First-principles data

Formula	Symmetry	Method	Minimum over k of E_c(k) − E_v(k) in r2SCAN-based G0W0 [eV]	E_g,dir − E_g (G0W0 on r2SCAN) [eV]
cubic Y2Si2O7	Fd-3m	G0W0 from r2SCAN	7.78	0.12